First-principles data

According to r2SCAN, tetragonal GaScY2 (P4/mmm) has a formation energy from the elements of -0.31 eV per atom.
According to r2SCAN, rhombohedral Rh3GaLi4O8 (R-3m) has a formation energy from the elements of -1.62 eV per atom.
According to r2SCAN+rVV10, TaTe2 (C2/m) has a formation energy from the elements of -0.39 eV per atom.
According to r2SCAN, CaZnF4 (I41/amd) has a formation energy from the elements of -3.34 eV per atom.